| compound | space group | system | functional | result |
|---|---|---|---|---|
| Mg2Ti2Ir2InAl | #115 | - | DFT (r2SCAN) | calculated Eg 0.90 eV |
| Si7Ge2Sn5 | #160 | (10-10) plane strained biaxially by -2.4% | DFT-PBEsol | volume per atom 24.5 A^3/atom |